DFT results

r²SCAN gives cubic spinel In2ZnS4 an average on-site harmonic force constant for zinc of 79 N/m, an average on-site harmonic force constant for indium of 130 N/m and an average on-site harmonic force constant for sulfur of 125 N/m. r²SCAN predicts that monoclinic La3SbO3 [C2/m] has an average on-site harmonic force constant for lanthanum of 154 N/m, an average on-site harmonic force constant for antimony of 77 N/m and an average on-site harmonic force constant for oxygen of 105 N/m. r²SCAN+U predicts that Cs4Ni3F10 [Cmce] has an average on-site harmonic force constant for cesium of 41 N/m, an average on-site harmonic force constant for nickel of 231 N/m and an average on-site harmonic force constant for fluorine of 88 N/m. r²SCAN predicts that SmZrF7 [P21/c] has an average on-site harmonic force constant for samarium of 267 N/m, an average on-site harmonic force constant for zirconium of 474 N/m and an average on-site harmonic force constant for fluorine of 116 N/m. r²SCAN predicts that PdPtS2 [Pmna] has an average on-site harmonic force constant for palladium of 199 N/m, an average on-site harmonic force constant for platinum of 241 N/m and an average on-site harmonic force constant for sulfur of 237 N/m. r²SCAN predicts that cubic Rh3ScC [Pm-3m] has an average on-site harmonic force constant for scandium of 96 N/m, an average on-site harmonic force constant for rhodium of 149 N/m and an average on-site harmonic force constant for carbon of 204 N/m. r²SCAN+U gives rhombohedral VCr2InO6 [R3] an average on-site harmonic force constant for indium of 281 N/m, an average on-site harmonic force constant for chromium of 341 N/m, an average on-site harmonic force constant for vanadium of 283 N/m and an average on-site harmonic force constant for oxygen of 218 N/m. r²SCAN predicts that tetragonal Gd4Na5Si4O16F [I-4] has an average on-site harmonic force constant for sodium of 41 N/m, an average on-site harmonic force constant for gadolinium of 246 N/m, an average on-site harmonic force constant for silicon of 751 N/m, an average on-site harmonic force constant for oxygen of 270 N/m and an average on-site harmonic force constant for fluorine of 81 N/m. r²SCAN+rVV10 predicts that CsSm2Ag3Te5 [Cmcm] has an average on-site harmonic force constant for cesium of 31 N/m, an average on-site harmonic force constant for silver of 44 N/m, an average on-site harmonic force constant for samarium of 85 N/m and an average on-site harmonic force constant for tellurium of 89 N/m. r²SCAN+U predicts that MnFe(PO4)2 [Pmn21] has an average on-site harmonic force constant for manganese of 304 N/m, an average on-site harmonic force constant for iron of 256 N/m, an average on-site harmonic force constant for phosphorus of 969 N/m and an average on-site harmonic force constant for oxygen of 347 N/m. r²SCAN predicts that KNO2 [P21/c] has an average on-site harmonic force constant for potassium of 38 N/m, an average on-site harmonic force constant for nitrogen of 586 N/m and an average on-site harmonic force constant for oxygen of 335 N/m. r²SCAN gives ZrNF [P21/c] an average on-site harmonic force constant for zirconium of 343 N/m, an average on-site harmonic force constant for nitrogen of 281 N/m and an average on-site harmonic force constant for fluorine of 89 N/m. r²SCAN+rVV10 predicts that BiS2 [C2/m] has an average on-site harmonic force constant for bismuth of 96 N/m and an average on-site harmonic force constant for sulfur of 113 N/m. r²SCAN gives cubic TlLi4F7 [F-43m] an average on-site harmonic force constant for lithium of 87 N/m, an average on-site harmonic force constant for thallium of 308 N/m and an average on-site harmonic force constant for fluorine of 97 N/m. r²SCAN predicts that CuZn2MnSe4 [I-42m] has an average on-site harmonic force constant for copper of 79 N/m, an average on-site harmonic force constant for zinc of 93 N/m, an average on-site harmonic force constant for manganese of 117 N/m and an average on-site harmonic force constant for selenium of 126 N/m. r²SCAN predicts that rhombohedral ZrNbP3O12 [R3c] has an average on-site harmonic force constant for zirconium of 424 N/m, an average on-site harmonic force constant for niobium of 548 N/m, an average on-site harmonic force constant for phosphorus of 1003 N/m and an average on-site harmonic force constant for oxygen of 358 N/m. r²SCAN+U gives triclinic NbMnO3 [P-1] an average on-site harmonic force constant for manganese of 130 N/m, an average on-site harmonic force constant for niobium of 440 N/m and an average on-site harmonic force constant for oxygen of 191 N/m. r²SCAN predicts that AgBiZrS4 [Imma] has an average on-site harmonic force constant for silver of 39 N/m, an average on-site harmonic force constant for bismuth of 109 N/m, an average on-site harmonic force constant for zirconium of 142 N/m and an average on-site harmonic force constant for sulfur of 106 N/m. r²SCAN+rVV10 predicts that monoclinic MoOF4 [P2_1/c] has an average on-site harmonic force constant for molybdenum of 941 N/m, an average on-site harmonic force constant for oxygen of 354 N/m and an average on-site harmonic force constant for fluorine of 177 N/m. r²SCAN+U predicts that monoclinic Co2TeO3 [C2/c] has an average on-site harmonic force constant for cobalt of 173 N/m, an average on-site harmonic force constant for tellurium of 199 N/m and an average on-site harmonic force constant for oxygen of 183 N/m. r²SCAN predicts that tetragonal NaRbO [P4/nmm] has an average on-site harmonic force constant for rubidium of 43 N/m, an average on-site harmonic force constant for sodium of 68 N/m and an average on-site harmonic force constant for oxygen of 65 N/m. r²SCAN predicts that trigonal InBiTeO6 [P-31c] has an average on-site harmonic force constant for bismuth of 135 N/m, an average on-site harmonic force constant for indium of 287 N/m, an average on-site harmonic force constant for tellurium of 696 N/m and an average on-site harmonic force constant for oxygen of 200 N/m. r²SCAN predicts that cubic Ti4CN3 [Pm-3m] has an average on-site harmonic force constant for titanium of 219 N/m, an average on-site harmonic force constant for carbon of 272 N/m and an average on-site harmonic force constant for nitrogen of 234 N/m. r²SCAN predicts that tetragonal Sn2ZnCdCu4S8 [P-42m] has an average on-site harmonic force constant for copper of 58 N/m, an average on-site harmonic force constant for cadmium of 102 N/m, an average on-site harmonic force constant for zinc of 92 N/m, an average on-site harmonic force constant for tin of 205 N/m and an average on-site harmonic force constant for sulfur of 142 N/m. r²SCAN gives tetragonal YOF [P4/nmm] an average on-site harmonic force constant for yttrium of 242 N/m, an average on-site harmonic force constant for oxygen of 205 N/m and an average on-site harmonic force constant for fluorine of 80 N/m. r²SCAN+rVV10 predicts that orthorhombic Ag2BaSiSe4 [I222] has an average on-site harmonic force constant for silver of 50 N/m, an average on-site harmonic force constant for barium of 59 N/m, an average on-site harmonic force constant for silicon of 242 N/m and an average on-site harmonic force constant for selenium of 119 N/m. r²SCAN gives orthorhombic NaO3 [Imm2] an average on-site harmonic force constant for sodium of 50 N/m and an average on-site harmonic force constant for oxygen of 277 N/m. r²SCAN+rVV10 gives monoclinic InTeO3F [P2_1/c] an average on-site harmonic force constant for indium of 265 N/m, an average on-site harmonic force constant for tellurium of 427 N/m, an average on-site harmonic force constant for oxygen of 222 N/m and an average on-site harmonic force constant for fluorine of 78 N/m. r²SCAN gives Li3TaO4 [C2/m] an average on-site harmonic force constant for lithium of 57 N/m, an average on-site harmonic force constant for tantalum of 534 N/m and an average on-site harmonic force constant for oxygen of 215 N/m. r²SCAN gives Zr3Ni4Sb2As2 [I-42m] an average on-site harmonic force constant for zirconium of 204 N/m, an average on-site harmonic force constant for nickel of 135 N/m, an average on-site harmonic force constant for antimony of 193 N/m and an average on-site harmonic force constant for arsenic of 128 N/m. r²SCAN+rVV10 predicts that Mg4CdTe5 [P3m1] has an average on-site harmonic force constant for magnesium of 80 N/m, an average on-site harmonic force constant for cadmium of 79 N/m and an average on-site harmonic force constant for tellurium of 94 N/m. r²SCAN gives tetragonal Cu4CaP2 [P4_2/mnm] an average on-site harmonic force constant for calcium of 109 N/m, an average on-site harmonic force constant for copper of 79 N/m and an average on-site harmonic force constant for phosphorus of 146 N/m.